* orthorhombic UPt [Cmcm]: r²SCAN electrons per atom (filled shells, U 6d) 2.6, band centre from the Fermi level (filled shells, U 6d) -2.96 eV, electrons per atom (filled shells, U 5f) 2.9, band centre from the Fermi level (filled shells, U 5f) -0.68 eV, electrons per atom (filled shells, Pt 5d) 8.7, band centre from the Fermi level (filled shells, Pt 5d) -4.00 eV
* hexagonal Rh2SbTe2 [P6_3/mmc]: r2SCAN+rVV10 elastic constant (C11) 141 GPa, elastic constant (C12) 91.1 GPa, elastic constant (C13) 39.2 GPa, elastic constant (C33) 86.0 GPa, elastic constant (C44) 37.8 GPa
* triclinic C19H24N4O2 [P1]: r2SCAN+rVV10 mean Bader charge (C) 0.27 e, mean Bader charge (H) 0.11 e, mean Bader charge (O) -1.30 e, mean Bader charge (N) -1.30 e
* orthorhombic YSc2Rh [Cmcm]: r²SCAN site moments (Y) 0.10 μB, site moments (Sc) 0.14 μB, site moments (Rh) 0.03 μB
* hexagonal GdIrIn [P-62m]: r²SCAN resistivity times mean free path along worst axis 35.3 ×10⁻¹⁶ Ω m²
* monoclinic MgAs2 [P2_1/c]: r2SCAN+rVV10 electron effective mass 0.27 m_e
* RbAcTiS4 [P21/m]: r2SCAN+rVV10 electron mass (along b) 1.1 m_e, electron mass (along c) 2.7 m_e, electron mass (normal to the bc plane) 13 m_e
* triclinic Bi2AuPuO8 [P-1]: r2SCAN+U site moments (Pu) 1.01 μB
* ZnSnSbAs [Cc]: r2SCAN+SOC r2SCAN gap with the coupling 0.08 eV
* cubic ErBe13 [Fm-3c]: r²SCAN plasma frequency 4.25 eV, rms Fermi velocity 6.10 ×10⁵ m/s, resistivity times mean free path 17.6 ×10⁻¹⁶ Ω m²
* cubic Mn2CrGa [Fm-3m]: r²SCAN site moments (Mn) 3.75 μB, site moments (Cr) -3.21 μB
* orthorhombic In5Bi6 [Immm]: r2SCAN+rVV10 width of hyperbolic range 0.00 eV, mean interband ε2 from 800 to 2500 nm 77